First-principles data

r²SCAN run on BaAg2Ga5 (Immm) finished: plasma energy = 5.16 eV, rms electron group velocity at E_F = 7.85 ×10⁵ m/s, figure of merit ρ_0λ = 15.3 ×10⁻¹⁶ Ω m², ω_p,min = 4.74 eV, maximum plasma frequency = 5.64 eV, resistivity scaling figure of merit ρλ for the best axis = 13.1 ×10⁻¹⁶ Ω m²